DFT results

Cs3Na3P2 (P3m1) | DFT (PBEsol) | enthalpy of formation -0.2 eV atom⁻¹